{"compound": "ordered Al2Sb0.5P0.5Bi", "space_group": "#82", "method": "r²SCAN", "density [g/cm³]": 5.013, "mean distance to the nearest neighbour [Å]": 2.526, "lattice constant a [Å]": 6.093, "lattice constant c [Å]": 12.11, "mean distance from the Al site to its 4 nearest neighbours [Å]": 2.639}
{"compound": "AgCuHgPbSe4", "space_group": "#82", "method": "r²SCAN", "density [g/cm³]": 6.836, "mean distance to the nearest neighbour [Å]": 2.501, "lattice constant a [Å]": 6.083, "lattice constant c [Å]": 11.75, "mean distance from the Pb site to its 4 nearest neighbours [Å]": 2.722}
{"compound": "AlSi2", "space_group": "#123", "method": "r²SCAN", "density [g/cm³]": 3.012, "mean distance to the nearest neighbour [Å]": 2.557, "lattice constant a [Å]": 2.621, "lattice constant c [Å]": 6.674, "mean distance from the Si site to its 9 nearest neighbours [Å]": 2.682}
{"compound": "Ga2HfMgO6", "space_group": "#146", "method": "r²SCAN", "density [g/cm³]": 6.941, "mean distance to the nearest neighbour [Å]": 1.948, "lattice constant a [Å]": 5.135, "lattice constant c [Å]": 13.78, "mean distance from the Hf site to its 6 nearest neighbours [Å]": 2.092}
{"compound": "K2TlAsF6", "space_group": "R3", "method": "r²SCAN", "density [g/cm³]": 4.203, "mean distance to the nearest neighbour [Å]": 2.216, "lattice constant a [Å]": 6.635, "mean distance from the F site to its first shell of neighbours [Å]": 2.095}
{"compound": "LiRh2Sn", "space_group": "#225", "method": "r²SCAN", "density [g/cm³]": 9.495, "mean distance to the nearest neighbour [Å]": 2.660, "lattice constant a [Å]": 6.144, "mean distance from the Sn site to its 8 nearest neighbours [Å]": 2.660}
{"compound": "Ac2O4Zn", "space_group": "#139", "method": "r²SCAN", "density [g/cm³]": 9.299, "mean distance to the nearest neighbour [Å]": 2.230, "lattice constant a [Å]": 3.955, "lattice constant c [Å]": 13.32, "mean distance from the Zn site to its 4 nearest neighbours [Å]": 1.978}
{"compound": "B2MgNi2", "space_group": "#139", "method": "r²SCAN", "density [g/cm³]": 5.543, "mean distance to the nearest neighbour [Å]": 2.063, "lattice constant a [Å]": 3.421, "lattice constant c [Å]": 8.361, "mean distance from the Ni site to its 4 nearest neighbours [Å]": 2.090}
{"compound": "ordered CsSnBr0.5Cl2.5", "space_group": "#8", "method": "r²SCAN", "density [g/cm³]": 3.648, "mean distance to the nearest neighbour [Å]": 2.884, "lattice constant a [Å]": 14.07, "lattice constant b [Å]": 4.334, "lattice constant c [Å]": 11.35, "β of the conventional cell [°]": 90.25}
{"compound": "GaN4Sc2Y", "space_group": "#47", "method": "HSE06", "density [g/cm³]": 5.414, "mean distance to the nearest neighbour [Å]": 2.204, "lattice constant a [Å]": 3.179, "lattice constant b [Å]": 4.648, "lattice constant c [Å]": 6.321, "mean distance from the Ga site to its 6 nearest neighbours [Å]": 2.205}
{"compound": "AsClS", "space_group": "#186", "method": "rev-vdW-DF2", "density [g/cm³]": 3.475, "mean distance to the nearest neighbour [Å]": 2.564, "lattice constant a [Å]": 3.627, "lattice constant c [Å]": 11.95, "mean distance from the S site to its 3 nearest neighbours [Å]": 2.494}
{"compound": "HfPt4Si2Y", "space_group": "#187", "method": "r²SCAN", "density [g/cm³]": 13.31, "mean distance to the nearest neighbour [Å]": 2.619, "lattice constant a [Å]": 4.219, "lattice constant c [Å]": 8.933, "mean distance from the Si site to its 6 nearest neighbours [Å]": 2.544}
{"compound": "ordered MgAl1.5In1.5", "space_group": "#21", "method": "r²SCAN", "density [g/cm³]": 4.751, "mean distance to the nearest neighbour [Å]": 3.027, "lattice constant a [Å]": 6.146, "lattice constant b [Å]": 8.682, "lattice constant c [Å]": 6.209, "mean distance from In to its 12 nearest neighbours [Å]": 3.089}
{"compound": "BiIn2P", "space_group": "#156", "method": "r²SCAN", "density [g/cm³]": 6.145, "mean distance to the nearest neighbour [Å]": 2.683, "lattice constant a [Å]": 4.453, "lattice constant c [Å]": 14.78, "mean distance from the Bi site to its 4 nearest neighbours [Å]": 2.854}
{"compound": "Zr2N", "space_group": "P-3m1", "method": "r²SCAN", "density [g/cm³]": 6.627, "mean distance to the nearest neighbour [Å]": 2.281, "lattice constant a [Å]": 3.288, "lattice constant c [Å]": 5.259, "mean distance from the Zr site to its 3 nearest neighbours [Å]": 2.281}
{"compound": "Ti3Mg2", "space_group": "R-3m", "method": "r²SCAN", "density [g/cm³]": 3.382, "mean distance to the nearest neighbour [Å]": 2.867, "lattice constant a [Å]": 4.741, "lattice constant c [Å]": 14.54, "mean distance from the Mg site to its 14 nearest neighbours [Å]": 3.100}
{"compound": "Ta2NbTiN4", "space_group": "Pmm2", "method": "r²SCAN", "density [g/cm³]": 11.00, "mean distance to the nearest neighbour [Å]": 2.201, "lattice constant a [Å]": 2.930, "lattice constant b [Å]": 5.667, "lattice constant c [Å]": 5.079, "mean distance from the Ti site to its 6 nearest neighbours [Å]": 2.202}
{"compound": "AgHf2Mo", "space_group": "#123", "method": "r²SCAN", "density [g/cm³]": 12.30, "mean distance to the nearest neighbour [Å]": 2.873, "lattice constant a [Å]": 3.373, "lattice constant c [Å]": 6.655, "mean distance from the Ag site to its 14 nearest neighbours [Å]": 3.144}
{"compound": "Al5Bi3Se3", "space_group": "#25", "method": "HSE06", "density [g/cm³]": 5.009, "mean distance to the nearest neighbour [Å]": 2.496, "lattice constant a [Å]": 4.234, "lattice constant b [Å]": 12.69, "lattice constant c [Å]": 6.164, "mean distance from Bi to its 4 nearest neighbours [Å]": 2.713}
{"compound": "LuAlTa2O8", "space_group": "Cmmm", "method": "HSE06", "density [g/cm³]": 8.302, "mean distance to the nearest neighbour [Å]": 1.962, "lattice constant a [Å]": 6.503, "lattice constant b [Å]": 6.853, "lattice constant c [Å]": 6.210, "mean distance from the Lu site to its 6 nearest neighbours [Å]": 2.187}
{"compound": "Cu4LiNb", "space_group": "#216", "method": "r²SCAN", "density [g/cm³]": 7.477, "mean distance to the nearest neighbour [Å]": 2.538, "lattice constant a [Å]": 6.801, "mean distance from the Li site to its 16 nearest neighbours [Å]": 2.850}
{"compound": "GaTa2", "space_group": "#139", "method": "r²SCAN", "density [g/cm³]": 14.07, "mean distance to the nearest neighbour [Å]": 2.813, "lattice constant a [Å]": 3.412, "lattice constant c [Å]": 8.751, "mean distance from the Ta site to its 14 nearest neighbours [Å]": 3.004}
{"compound": "Ti4NbCo3", "space_group": "P4/mmm", "method": "r²SCAN", "remark": "doubtful: the cells may be in different spin or electronic states, so their differences needn't come from the stated change", "density [g/cm³]": 6.644, "mean distance to the nearest neighbour [Å]": 2.620, "lattice constant a [Å]": 2.986, "lattice constant c [Å]": 12.93, "mean distance from the Nb site to its 8 nearest neighbours [Å]": 2.896}
{"compound": "O4SiTi", "space_group": "#88", "method": "r²SCAN", "density [g/cm³]": 4.373, "mean distance to the nearest neighbour [Å]": 1.706, "lattice constant a [Å]": 4.560, "lattice constant c [Å]": 10.22, "mean distance from the Ti site to its 8 nearest neighbours [Å]": 2.102}
{"compound": "Ni3Cu", "space_group": "I4/mmm", "method": "r²SCAN", "density [g/cm³]": 9.290, "mean distance to the nearest neighbour [Å]": 2.471, "lattice constant a [Å]": 3.506, "lattice constant c [Å]": 6.967, "mean distance from the Ni site to its 12 nearest neighbours [Å]": 2.474}
{"compound": "KO3Ta", "space_group": "#65", "method": "GGA-PBEsol", "density [g/cm³]": 6.668, "mean distance to the nearest neighbour [Å]": 2.132, "lattice constant a [Å]": 5.821, "lattice constant b [Å]": 11.63, "lattice constant c [Å]": 3.946, "shortest distance from Ta to another atom [Å]": 1.975, "expt.": "KO3Ta (cubic, Pm-3m): density 7.015 g/cm³ (single crystal)"}
{"compound": "GaHf4Zn", "space_group": "#97", "method": "r²SCAN", "density [g/cm³]": 12.09, "mean distance to the nearest neighbour [Å]": 2.759, "lattice constant a [Å]": 6.787, "lattice constant c [Å]": 5.063, "mean distance from the Zn site to its 10 nearest neighbours [Å]": 2.804}
{"compound": "In4GaN4Sb", "space_group": "R3m", "method": "r²SCAN", "density [g/cm³]": 6.506, "mean distance to the nearest neighbour [Å]": 2.158, "lattice constant a [Å]": 3.405, "lattice constant c [Å]": 53.91, "mean distance from the N site to its 4 nearest neighbours [Å]": 2.108}
{"compound": "GaZr3", "space_group": "#223", "method": "r²SCAN", "density [g/cm³]": 6.855, "mean distance to the nearest neighbour [Å]": 2.831, "lattice constant a [Å]": 5.500, "mean distance from the Zr site to its 14 nearest neighbours [Å]": 3.196}
{"compound": "Na2LaYTe4", "space_group": "P2/m", "method": "r²SCAN", "density [g/cm³]": 4.879, "mean distance to the nearest neighbour [Å]": 3.168, "lattice constant a [Å]": 7.856, "lattice constant b [Å]": 4.533, "lattice constant c [Å]": 7.938, "β of the conventional cell [°]": 109.2}
{"compound": "Ga5N2Sb3", "space_group": "#44", "method": "r²SCAN", "density [g/cm³]": 6.533, "mean distance to the nearest neighbour [Å]": 2.301, "lattice constant a [Å]": 3.249, "lattice constant b [Å]": 22.72, "lattice constant c [Å]": 5.108, "mean distance from the Sb site to its 4 nearest neighbours [Å]": 2.836}
{"compound": "NbPt3", "space_group": "Pm-3m", "method": "r²SCAN", "density [g/cm³]": 17.92, "mean distance to the nearest neighbour [Å]": 2.811, "lattice constant a [Å]": 3.976, "mean distance from the Pt site to its 12 nearest neighbours [Å]": 2.811}